Relaxed structures from a DFT study of N on As's site at the Ga core of the 30° Shockley partial in GaAs (F-43m)

They can include metastable forms and reference structures, such as a clean host or a free molecule. Learned potentials proposed many of the starting structures, and made any amorphous part.

The defect in the dipole's cell (As287Ga288N, charge +2), relaxed in r2SCAN:
576
Lattice="21.4436 -19.6645 0.9696 20.3312 19.6645 -0.8532 0 0 16.0337" pbc="T T T"
As 12.493 9.407 -0.356
Ga 28.753 10.153 -0.254
As 17.202 6.137 -0.182
Ga 26.526 6.948 -0.154
As 19.492 9.399 -0.166
As 26.438 9.388 -0.195
Ga 14.826 10.222 -0.238
Ga 21.809 10.21 -0.157
As 14.849 12.69 -0.216
Ga 24.117 13.476 -0.153
As 21.918 2.858 -0.061
Ga 17.264 3.685 -0.113
Ga 24.218 3.679 -0.077
As 24.205 6.129 -0.123
Ga 19.523 6.945 -0.148
As 21.806 12.664 -0.129
Ga 17.184 13.494 -0.143
As 24.137 15.93 -0.083
As 17.242 15.953 -0.065
Ga 19.577 16.782 -0.034
As 12.972 -0.458 0.145
Ga 15.217 0.414 0.058
Ga 22.037 0.407 0.057
Ga 12.989 -2.92 0.289
Ga 26.845 -2.867 0.264
As 29.287 -6.942 0.414
As 31.636 -3.597 0.435
Ga 10.732 -6.31 0.469
Ga 31.615 -6.087 0.512
As 10.758 -3.901 0.476
As 8.411 -7.061 0.612
Ga 6.102 -2.908 0.714
Ga 33.981 -2.774 0.851
As 6.137 -0.433 0.852
Ga 3.899 0.441 0.954
As 41.195 -0.416 1.077
Ga 38.904 0.427 1.135
As 34.102 -0.307 1.238
As 4.218 2.883 1.197
Ga 6.582 3.683 1.264
As 6.633 6.142 1.369
Ga 34.473 3.797 1.494
As 34.425 6.221 1.6
Ga 8.98 6.925 1.56
Ga 11.326 10.248 1.623
As 11.428 2.809 1.684
As 32.155 3.127 1.736
As 13.692 6.131 1.724
As 9.581 -0.623 1.762
Ga 13.745 3.674 1.801
Ga 16.02 6.949 1.805
As 16.001 9.407 1.778
As 22.965 9.393 1.844
As 29.926 9.36 1.756
Ga 18.327 10.217 1.834
Ga 25.274 10.204 1.815
As 25.265 12.654 1.834
As 18.436 2.86 1.917
As 25.379 2.863 1.932
Ga 20.746 3.676 1.93
Ga 27.662 3.703 1.895
As 20.69 6.128 1.865
As 27.714 6.147 1.863
Ga 23.003 6.941 1.86
As 18.339 12.675 1.863
Ga 20.66 13.49 1.885
Ga 23.025 16.775 1.949
As 30.039 -0.381 2.01
Ga 30.077 6.902 2.008
As 20.707 15.947 1.962
As 16.285 -0.414 2.119
As 23.212 -0.418 2.073
Ga 11.765 0.395 2.076
Ga 18.583 0.412 2.078
Ga 25.5 0.415 2.056
As 18.722 -16.779 2.195
Ga 21.04 -15.951 2.165
As 21.093 -13.497 2.248
As 21.041 -3.684 2.198
Ga 16.411 -2.866 2.221
Ga 23.351 -2.868 2.207
Ga 16.43 -12.652 2.343
Ga 23.419 -12.682 2.259
As 16.486 -10.213 2.334
As 23.445 -10.225 2.29
Ga 18.802 -9.401 2.293
Ga 25.771 -9.414 2.337
As 18.783 -6.952 2.276
As 25.764 -6.954 2.314
Ga 21.096 -6.136 2.263
As 14.119 -3.704 2.309
As 28.048 -3.671 2.304
Ga 14.157 -6.157 2.353
Ga 28.088 -6.135 2.389
Ga 9.556 -3.011 2.405
Ga 30.36 -2.809 2.35
Ga 32.129 0.762 2.383
As 30.447 -10.26 2.489
Ga 11.869 -9.427 2.477
As 11.862 -6.992 2.497
As 32.791 -6.935 2.546
Ga 7.239 -6.211 2.61
Ga 35.128 -6.135 2.745
As 7.253 -3.765 2.664
Ga 7.487 0.41 2.743
As 35.18 -3.666 2.823
Ga 37.541 -2.878 2.918
As 2.826 -0.424 2.961
Ga 0.545 0.426 3.011
As 37.764 -0.422 3.12
Ga 35.491 0.409 3.194
As 7.794 2.824 3.258
As 35.604 2.887 3.438
Ga 10.169 3.583 3.61
As 10.163 6.07 3.596
Ga 33.006 6.896 3.585
Ga 31.082 4.223 3.699
N 31.055 6.252 3.676
Ga 12.493 6.927 3.702
As 12.494 9.405 3.652
Ga 28.746 10.235 3.719
As 14.93 2.856 3.849
As 17.195 6.131 3.827
Ga 26.467 6.946 3.817
As 19.49 9.4 3.842
As 26.442 9.399 3.801
Ga 14.825 10.221 3.769
As 14.846 12.688 3.787
As 21.916 2.855 3.947
As 28.908 2.969 3.858
Ga 17.255 3.676 3.899
Ga 24.213 3.679 3.926
As 24.164 6.129 3.865
Ga 19.518 6.945 3.861
Ga 21.808 10.215 3.85
As 21.815 12.672 3.88
Ga 17.18 13.49 3.869
Ga 24.13 13.49 3.854
As 24.177 15.948 3.924
Ga 28.949 0.465 4.031
As 17.234 15.948 3.95
Ga 19.564 16.777 3.98
As 19.767 -0.421 4.078
As 26.666 -0.378 4.087
Ga 15.062 0.412 4.091
Ga 22.059 0.405 4.068
As 22.182 -16.779 4.16
Ga 24.513 -15.952 4.177
Ga 17.572 -15.946 4.214
As 17.57 -3.703 4.222
As 24.542 -3.674 4.231
Ga 19.873 -2.875 4.194
As 12.736 -0.433 4.199
As 17.621 -13.493 4.291
As 24.578 -13.496 4.266
Ga 19.939 -12.671 4.258
Ga 26.913 -12.687 4.333
As 19.962 -10.218 4.29
Ga 15.304 -9.462 4.349
Ga 22.282 -9.403 4.29
As 15.303 -7 4.34
As 22.269 -6.946 4.275
Ga 17.611 -6.16 4.281
Ga 24.59 -6.133 4.302
Ga 12.942 -2.881 4.3
Ga 26.857 -2.836 4.27
As 12.981 -10.315 4.437
As 26.947 -10.223 4.354
As 29.296 -6.932 4.415
As 31.654 -3.574 4.41
Ga 29.282 -9.411 4.465
Ga 10.672 -6.133 4.486
Ga 31.622 -6.068 4.508
As 10.638 -3.657 4.499
As 8.387 -6.99 4.604
Ga 6.17 -2.911 4.719
Ga 34.026 -2.817 4.829
As 6.407 -0.444 4.815
Ga 4.08 0.415 4.932
Ga 32.232 0.758 4.86
As 41.158 -0.422 5.106
As 34.345 -0.381 5.216
Ga 38.884 0.429 5.158
As 4.244 2.872 5.196
Ga 6.595 3.674 5.259
As 6.642 6.137 5.366
Ga 30.087 6.897 5.381
Ga 34.513 3.792 5.47
As 34.437 6.218 5.485
As 32.201 3.108 5.587
Ga 8.984 6.925 5.561
As 29.929 9.353 5.648
Ga 11.326 10.25 5.627
As 11.386 2.785 5.716
As 13.679 6.115 5.737
Ga 13.724 3.65 5.819
Ga 27.665 3.711 5.822
As 27.723 6.152 5.751
Ga 16.011 6.94 5.815
As 15.996 9.402 5.787
Ga 18.324 10.213 5.843
Ga 25.272 10.201 5.807
As 25.258 12.648 5.847
As 18.44 2.861 5.923
As 25.383 2.866 5.933
Ga 20.748 3.678 5.936
As 20.689 6.129 5.874
Ga 23 6.942 5.866
As 22.963 9.392 5.851
As 18.339 12.672 5.872
Ga 20.661 13.49 5.892
Ga 23.03 16.782 5.947
As 30.274 -0.31 6.001
As 20.711 15.947 5.966
As 16.306 -0.419 6.066
As 23.215 -0.414 6.097
Ga 18.596 0.412 6.053
Ga 25.505 0.419 6.075
As 18.717 -16.776 6.197
Ga 21.035 -15.946 6.173
As 21.045 -3.681 6.212
Ga 16.412 -2.871 6.213
Ga 23.356 -2.865 6.216
As 21.092 -13.492 6.252
Ga 23.417 -12.672 6.268
Ga 16.438 -12.645 6.273
As 16.49 -10.207 6.343
As 23.448 -10.215 6.297
Ga 18.805 -9.398 6.296
Ga 25.776 -9.404 6.345
As 18.784 -6.948 6.288
As 25.777 -6.941 6.32
Ga 14.161 -6.16 6.342
Ga 21.098 -6.134 6.272
As 14.121 -3.709 6.284
As 28.082 -3.647 6.299
Ga 30.399 -2.764 6.323
Ga 11.627 0.384 6.273
Ga 11.871 -9.429 6.425
As 11.865 -6.996 6.433
Ga 28.105 -6.117 6.389
As 30.448 -10.261 6.493
As 32.789 -6.933 6.547
Ga 7.232 -6.222 6.636
Ga 9.523 -3.009 6.624
As 7.227 -3.781 6.715
Ga 35.13 -6.154 6.755
As 35.184 -3.688 6.832
Ga 37.538 -2.881 6.936
As 2.856 -0.415 6.912
Ga 7.346 0.43 6.945
Ga 0.566 0.427 6.985
As 37.751 -0.421 7.16
Ga 35.495 0.468 7.201
As 9.515 -0.616 7.254
As 7.755 2.85 7.287
As 35.617 2.914 7.441
Ga 10.147 3.601 7.633
Ga 31.074 3.797 7.64
As 10.153 6.081 7.608
As 31.069 6.222 7.575
Ga 33.373 7.012 7.552
Ga 12.489 6.931 7.712
As 12.493 9.407 7.659
Ga 28.754 10.151 7.692
As 28.823 2.91 7.848
As 17.199 6.139 7.836
Ga 26.52 6.947 7.776
As 26.438 9.387 7.797
Ga 14.827 10.217 7.781
As 14.85 12.684 7.8
As 14.949 2.854 7.856
Ga 17.261 3.687 7.904
Ga 24.219 3.683 7.924
As 24.199 6.131 7.852
Ga 19.52 6.947 7.87
As 19.49 9.4 7.852
Ga 21.807 10.211 7.858
As 21.805 12.665 7.89
Ga 17.184 13.49 7.879
Ga 24.116 13.477 7.863
As 24.136 15.93 7.937
Ga 29.013 0.474 7.958
As 21.919 2.86 7.953
As 17.243 15.95 7.962
Ga 19.579 16.781 7.991
As 19.738 -0.408 8.092
As 26.729 -0.405 8.074
Ga 15.214 0.415 8.074
Ga 22.04 0.409 8.079
As 22.186 -16.779 8.161
Ga 24.519 -15.955 8.176
Ga 17.594 -15.934 8.22
As 17.566 -3.678 8.231
As 24.55 -3.678 8.237
Ga 19.871 -2.859 8.201
As 12.969 -0.458 8.16
As 17.595 -13.483 8.271
As 24.579 -13.499 8.265
Ga 19.924 -12.671 8.255
Ga 26.917 -12.698 8.334
As 19.962 -10.218 8.295
Ga 22.282 -9.404 8.298
As 22.272 -6.948 8.281
Ga 17.622 -6.131 8.291
Ga 24.594 -6.136 8.307
Ga 12.988 -2.92 8.304
Ga 26.87 -2.859 8.267
As 13.026 -10.207 8.434
As 26.947 -10.231 8.359
Ga 15.332 -9.397 8.357
As 15.314 -6.949 8.35
As 29.29 -6.94 8.421
As 31.635 -3.595 8.412
Ga 29.28 -9.419 8.471
Ga 10.731 -6.309 8.483
Ga 31.618 -6.089 8.515
As 10.757 -3.9 8.491
As 8.411 -7.063 8.589
Ga 6.101 -2.907 8.735
Ga 33.996 -2.888 8.829
As 6.135 -0.432 8.875
Ga 3.897 0.441 8.979
As 41.201 -0.417 9.115
As 34.282 -0.42 9.158
Ga 38.914 0.429 9.169
As 4.215 2.883 9.216
Ga 6.579 3.682 9.283
As 6.629 6.141 9.388
Ga 34.544 3.796 9.473
As 34.528 6.222 9.538
Ga 32.213 0.672 9.587
Ga 8.977 6.923 9.577
Ga 11.323 10.242 9.638
As 11.428 2.808 9.701
As 32.227 3.052 9.668
As 13.693 6.132 9.742
Ga 29.916 6.992 9.653
As 29.907 9.424 9.71
As 9.58 -0.625 9.78
Ga 13.744 3.675 9.818
As 27.632 6.147 9.808
Ga 16.022 6.95 9.826
As 16 9.409 9.8
Ga 25.28 10.199 9.816
As 25.27 12.648 9.845
As 18.438 2.864 9.932
As 25.38 2.86 9.937
Ga 20.748 3.679 9.943
Ga 27.659 3.702 9.852
As 20.702 6.131 9.876
Ga 23.02 6.942 9.861
As 22.971 9.391 9.855
Ga 18.328 10.215 9.854
As 18.339 12.673 9.885
Ga 20.661 13.488 9.906
As 20.707 15.945 9.986
Ga 23.026 16.773 9.97
As 16.283 -0.41 10.134
As 23.238 -0.414 10.085
As 30.137 -0.403 10.069
Ga 11.765 0.394 10.093
Ga 18.58 0.415 10.092
Ga 25.537 0.413 10.056
As 18.724 -16.774 10.207
Ga 21.044 -15.947 10.182
As 21.05 -3.678 10.213
Ga 16.412 -2.862 10.236
Ga 23.362 -2.866 10.219
As 21.084 -13.493 10.253
Ga 23.414 -12.681 10.271
Ga 16.506 -12.647 10.314
As 16.502 -10.204 10.346
As 23.445 -10.223 10.305
Ga 18.813 -9.393 10.304
As 25.77 -6.952 10.328
As 18.792 -6.943 10.291
Ga 21.105 -6.131 10.277
As 14.12 -3.7 10.324
As 28.067 -3.672 10.315
Ga 25.773 -9.413 10.352
Ga 14.159 -6.151 10.367
Ga 28.098 -6.14 10.401
Ga 9.558 -3.014 10.422
Ga 30.402 -2.863 10.367
As 30.444 -10.263 10.505
Ga 11.885 -9.434 10.476
As 11.866 -6.995 10.51
As 32.785 -6.941 10.558
Ga 7.249 -6.232 10.613
As 7.258 -3.781 10.675
Ga 35.127 -6.161 10.767
As 35.174 -3.692 10.845
Ga 7.49 0.408 10.763
Ga 37.529 -2.886 10.939
As 2.823 -0.426 10.988
Ga 0.541 0.426 11.044
As 37.709 -0.417 11.145
Ga 35.448 0.481 11.205
As 7.793 2.822 11.276
As 35.614 2.923 11.46
Ga 10.169 3.582 11.627
As 10.162 6.069 11.614
Ga 33.38 6.997 11.572
Ga 31.035 3.8 11.708
As 31.065 6.223 11.694
Ga 12.492 6.927 11.72
As 12.492 9.405 11.67
Ga 28.742 10.218 11.733
As 17.206 6.133 11.846
Ga 26.47 6.958 11.824
As 26.439 9.402 11.816
Ga 14.823 10.222 11.792
As 14.84 12.691 11.818
As 14.932 2.858 11.866
As 28.799 2.897 11.878
Ga 17.258 3.678 11.916
Ga 24.216 3.681 11.935
As 24.171 6.13 11.877
Ga 19.535 6.943 11.88
As 19.497 9.398 11.86
Ga 21.817 10.209 11.868
As 21.823 12.666 11.897
Ga 17.176 13.492 11.888
Ga 24.139 13.481 11.871
As 24.183 15.94 11.941
As 21.92 2.859 11.958
As 17.224 15.953 11.973
Ga 19.558 16.779 12
As 19.771 -0.413 12.087
As 26.684 -0.421 12.097
Ga 15.062 0.414 12.108
Ga 22.063 0.409 12.07
Ga 28.949 0.465 12.05
As 22.177 -16.778 12.181
Ga 24.511 -15.953 12.197
Ga 17.604 -15.935 12.234
As 17.58 -3.685 12.237
As 24.54 -3.685 12.247
Ga 19.882 -2.864 12.207
As 12.736 -0.433 12.216
As 17.632 -13.484 12.309
As 24.566 -13.498 12.283
Ga 19.949 -12.67 12.276
Ga 26.904 -12.691 12.349
As 19.963 -10.216 12.307
Ga 22.282 -9.404 12.307
As 22.268 -6.949 12.291
Ga 17.632 -6.136 12.297
Ga 24.589 -6.142 12.318
Ga 12.942 -2.881 12.317
Ga 26.86 -2.874 12.286
As 26.941 -10.228 12.371
Ga 15.35 -9.406 12.365
As 15.329 -6.96 12.356
As 29.286 -6.946 12.436
As 31.635 -3.616 12.449
As 13.049 -10.237 12.45
Ga 29.276 -9.422 12.482
Ga 10.676 -6.141 12.502
Ga 31.617 -6.107 12.533
As 10.64 -3.663 12.515
As 8.393 -7.003 12.618
Ga 6.179 -2.927 12.736
As 6.413 -0.456 12.832
Ga 33.995 -2.88 12.85
Ga 4.088 0.41 12.95
As 41.122 -0.418 13.126
As 34.258 -0.41 13.188
Ga 38.835 0.433 13.192
As 4.246 2.869 13.213
Ga 6.595 3.674 13.276
As 6.64 6.136 13.382
Ga 34.535 3.794 13.508
As 34.523 6.22 13.566
Ga 8.982 6.924 13.577
Ga 11.325 10.245 13.649
Ga 32.192 0.675 13.684
As 11.387 2.785 13.733
As 32.215 3.056 13.714
As 29.903 9.43 13.727
Ga 13.726 3.651 13.836
As 13.682 6.115 13.753
As 27.626 6.15 13.831
Ga 16.015 6.94 13.831
Ga 29.91 7.001 13.767
As 15.998 9.401 13.805
Ga 25.279 10.194 13.837
As 18.445 2.863 13.938
As 25.366 2.859 13.949
Ga 27.642 3.706 13.893
As 20.707 6.129 13.897
Ga 23.026 6.938 13.898
As 22.971 9.388 13.872
Ga 18.327 10.212 13.858
As 25.265 12.641 13.868
As 18.341 12.671 13.886
Ga 20.664 13.488 13.905
Ga 20.754 3.678 13.953
As 20.713 15.946 13.979
Ga 23.033 16.779 13.96
As 16.308 -0.416 14.082
As 23.203 -0.42 14.097
As 30.114 -0.411 14.1
Ga 18.599 0.414 14.066
Ga 25.49 0.41 14.076
As 18.708 -16.774 14.229
Ga 21.032 -15.947 14.197
As 21.042 -3.683 14.227
Ga 16.414 -2.868 14.229
Ga 23.352 -2.871 14.23
As 21.079 -13.493 14.282
Ga 23.408 -12.677 14.29
Ga 16.502 -12.65 14.336
As 23.441 -10.221 14.317
Ga 18.811 -9.396 14.318
As 25.766 -6.954 14.34
As 18.788 -6.946 14.305
Ga 21.1 -6.135 14.289
As 14.122 -3.705 14.302
As 28.057 -3.676 14.332
Ga 11.629 0.383 14.29
As 16.5 -10.206 14.364
Ga 25.769 -9.414 14.365
Ga 14.164 -6.156 14.361
Ga 28.093 -6.143 14.416
Ga 30.391 -2.869 14.398
As 30.446 -10.262 14.513
Ga 11.884 -9.439 14.459
As 11.869 -7.001 14.451
As 32.784 -6.939 14.577
Ga 9.526 -3.013 14.641
Ga 7.244 -6.244 14.663
As 7.234 -3.798 14.735
Ga 35.119 -6.138 14.785
As 35.154 -3.664 14.882
As 2.854 -0.417 14.921
Ga 37.514 -2.876 14.954
Ga 0.563 0.426 14.992
Ga 7.351 0.429 14.959
As 37.66 -0.409 15.181
As 9.518 -0.619 15.27
Ga 35.377 0.477 15.311
As 7.758 2.849 15.302
As 35.594 2.923 15.496
Ga 10.149 3.602 15.649
As 10.154 6.082 15.624
Ga 33.363 7.005 15.601
Ga 12.49 6.931 15.728
Ga 31.037 3.813 15.758
As 31.055 6.235 15.806
As 14.951 2.853 15.873
As 28.793 2.904 15.893
As 19.735 -0.41 16.105
As 26.646 -0.418 16.091
Ga 28.903 0.467 16.056
As 22.187 -16.781 16.179
Ga 24.521 -15.957 16.193
As 17.564 -3.68 16.248
Ga 19.869 -2.862 16.218
Ga 17.58 -15.936 16.255
As 17.593 -13.485 16.348
As 24.579 -13.501 16.283
Ga 19.921 -12.675 16.3
As 19.957 -10.222 16.319
Ga 22.277 -9.409 16.319
As 22.264 -6.954 16.301
Ga 17.62 -6.133 16.307
Ga 24.584 -6.144 16.328
As 24.531 -3.688 16.256
Ga 26.916 -12.699 16.352
As 26.945 -10.233 16.379
Ga 15.329 -9.4 16.375
As 15.313 -6.952 16.368
As 13.023 -10.211 16.469
Ga 29.278 -9.42 16.491
